{"compound": "monoclinic Pb₂Se₃S", "space_group": "Pm, monoclinic", "method": "HSE06", "mean shortest distance from Se to any other atom [angstrom]": 2.308, "mean shortest distance from S to any other atom [angstrom]": 2.227}
{"compound": "rhombohedral lithium silver chloride (Li₃AgCl₄)", "space_group": "R3m, rhombohedral", "system": "-1% isotropic strain within the (0001) plane", "method": "DD-PBE0", "calculated minimum direct band gap [eV]": 6.024}
{"compound": "zinc-blende SiGe", "system": "applied [001]–[110] shear of +1.5%", "method": "GFN1-xTB (tight binding)", "strain energy per atom [meV/atom]": 0.752, "τ_shear [GPa]": 0.734}
{"compound": "tetragonal zirconium gold antimonide (ZrAu₅Sb)", "space_group": "P4/mmm, tetragonal", "system": "in the ZrPt₅Sb lattice", "method": "r²SCAN", "intrinsic resistivity at 300 K [μΩ·cm]": 20.7}
{"compound": "monoclinic Cd₃Zn₂S₃Te₂", "space_group": "C2, monoclinic", "method": "r²SCAN", "ρ_calc [g cm⁻³]": 5.197, "average nearest-neighbor distance ⟨d_NN⟩ [angstrom]": 2.479, "unit-cell edge length a [angstrom]": 13.10, "b-axis lattice constant [angstrom]": 5.935, "unit-cell parameter c [angstrom]": 9.394, "lattice parameter β (conventional cell) [degrees]": 134.2}
{"compound": "monoclinic PoSe₂", "space_group": "C2/m, monoclinic", "method": "DD-r²SCANH", "calculated VBM–CBM gap [eV]": 0.92}
{"compound": "tetragonal intermetallic Pd₃CuSn₂", "space_group": "P4/mmm, tetragonal", "method": "r²SCAN", "ΔE_f [eV atom⁻¹]": -0.29}
{"compound": "tetragonal calcium scandium selenide (CaScSe₂)", "space_group": "P4/mmm, tetragonal", "method": "optB88-vdW", "volume [Å³ per atom]": 23.1}